Calculated properties

crystal	space group	system	theory	remark	E_int of the pair (< 0 for attraction) [eV]
rhombohedral Zn₈BS₉	R3m	far configuration	r²SCAN+D3(BJ)	doubtful	-0.249
triclinic Sb₁₂Se₂Te₂₁	P1	closely spaced dopants	r²SCAN+D3(BJ)	doubtful: it includes the strain energy of another functional's geometry	-0.491
monoclinic Cd₂Al₇GeAs₈S₂	Pm	closely spaced dopants	HSE06	doubtful: it includes the strain energy of another functional's geometry	-0.001
monoclinic Ta₁₆V₂N₉ (tantalum vanadium nitride)	C2/m	pair arrangement: intermediate	BEEF-vdW	doubtful: it includes the strain energy of another functional's geometry	-0.011
Te3Se8IO3	P1	middle pair	PBEsol+D3(BJ)	doubtful: it includes the strain energy of another functional's geometry	0.064
monoclinic Ba₃AlSb₂SO₈	Cm	pair arrangement: intermediate	r²SCAN+SOC	doubtful: it includes the strain energy of another functional's geometry	-1.526
Ru2Al11Pb	P1	middle pair	r²SCAN	doubtful: the reference from which the result counts may be unsound	-0.221
triclinic Sr₆Cd₄GeP₇	P1	pair arrangement: intermediate	r²SCAN	doubtful: the reference from which the result counts may be unsound	0.591